DFT results

Formula  Symmetry  Theory  Result
PdS₄Se₂Ta₂  C2/m  r²SCAN+rVV10  partial DOS of Pd 4d states at EF per eV and Pd atom 0.061; partial DOS of Ta 5d states at EF per eV and Ta atom 0.38; partial DOS of Se 4p states at EF per eV and Se atom 0.11; partial DOS of S 3p states at EF per eV and S atom 0.052
Cu₃OTi₃  Fd3̄m  r2SCAN meta-GGA  partial DOS of Ti 3d states at EF per eV and Ti atom 1.01; partial DOS of Cu 3d states at EF per eV and Cu atom 0.15; partial DOS of O 2p states at EF per eV and O atom 0.040
In₂SbTi₈  C2/m  r2SCAN meta-GGA  partial DOS of Ti 3d states at EF per eV and Ti atom 0.59; partial DOS of In 5s states at EF per eV and In atom 0.011; partial DOS of In 5p states at EF per eV and In atom 0.17; partial DOS of Sb 5s states at EF per eV and Sb atom 0.007; partial DOS of Sb 5p states at EF per eV and Sb atom 0.075
CoMg₃Sc₃  Fd3̄m  r2SCAN meta-GGA  partial DOS of Sc 3d states at EF per eV and Sc atom 1.30; partial DOS of Co 3d states at EF per eV and Co atom 0.45
AuRuY₄  C2/c  r2SCAN meta-GGA  partial DOS of Y 4d states at EF per eV and Y atom 0.97; partial DOS of Ru 4d states at EF per eV and Ru atom 0.29; partial DOS of Au 5d states at EF per eV and Au atom 0.083
Ba₂LaS₃  C2/m  r²SCAN+rVV10  partial DOS of Ba 5d states at EF per eV and Ba atom 0.48; partial DOS of La 5d states at EF per eV and La atom 0.67; partial DOS of La 4f states at EF per eV and La atom 0.11; partial DOS of S 3p states at EF per eV and S atom 0.037
Pd₆Pt₂W  C2/m  r2SCAN meta-GGA  partial DOS of W 5d states at EF per eV and W atom 0.72; partial DOS of Pd 4d states at EF per eV and Pd atom 0.57; partial DOS of Pt 5d states at EF per eV and Pt atom 0.60
Rh5Ge2As  Pbam  r2SCAN meta-GGA  partial DOS of Rh 4d states at EF per eV and Rh atom 0.54; partial DOS of Ge 4s states at EF per eV and Ge atom 0.020; partial DOS of Ge 4p states at EF per eV and Ge atom 0.13; partial DOS of As 4s states at EF per eV and As atom 0.025; partial DOS of As 4p states at EF per eV and As atom 0.13
AuGaPd₂Sc₄  R3̄m  r2SCAN meta-GGA  partial DOS of Sc 3d states at EF per eV and Sc atom 0.75; partial DOS of Pd 4d states at EF per eV and Pd atom 0.21; partial DOS of Au 5d states at EF per eV and Au atom 0.075; partial DOS of Ga 4s states at EF per eV and Ga atom 0.034; partial DOS of Ga 4p states at EF per eV and Ga atom 0.33
Y2Ni3CuAs4  P-4m2  r2SCAN meta-GGA  partial DOS of Y 4d states at EF per eV and Y atom 0.31; partial DOS of Ni 3d states at EF per eV and Ni atom 0.45; partial DOS of Cu 3d states at EF per eV and Cu atom 0.11; partial DOS of As 4s states at EF per eV and As atom 0.032; partial DOS of As 4p states at EF per eV and As atom 0.25
La₂PdRh  P2₁/m  r2SCAN meta-GGA  partial DOS of La 5d states at EF per eV and La atom 0.74; partial DOS of La 4f states at EF per eV and La atom 0.071; partial DOS of Rh 4d states at EF per eV and Rh atom 0.16; partial DOS of Pd 4d states at EF per eV and Pd atom 0.087
Mg2CuAu9  P4/mmm  r2SCAN meta-GGA  partial DOS of Cu 3d states at EF per eV and Cu atom 0.065; partial DOS of Au 5d states at EF per eV and Au atom 0.095
Y2AuZn16  R3m  r2SCAN meta-GGA  partial DOS of Y 4d states at EF per eV and Y atom 0.82; partial DOS of Au 5d states at EF per eV and Au atom 0.054; partial DOS of Zn 3d states at EF per eV and Zn atom 0.006
Sr3Th2UN6  C2/m  r2SCAN meta-GGA  partial DOS of Sr 4d states at EF per eV and Sr atom 0.44; partial DOS of Th 6d states at EF per eV and Th atom 0.40; partial DOS of Th 5f states at EF per eV and Th atom 0.059; partial DOS of U 6d states at EF per eV and U atom 0.12; partial DOS of U 5f states at EF per eV and U atom 0.74; partial DOS of N 2p states at EF per eV and N atom 0.023
Cu₁₃Pd₃  Amm2  r2SCAN meta-GGA  partial DOS of Pd 4d states at EF per eV and Pd atom 0.23; partial DOS of Cu 3d states at EF per eV and Cu atom 0.11
Sr5Ga4  C2/m  r2SCAN meta-GGA  partial DOS of Sr 4d states at EF per eV and Sr atom 0.43; partial DOS of Ga 4s states at EF per eV and Ga atom 0.011; partial DOS of Ga 4p states at EF per eV and Ga atom 0.68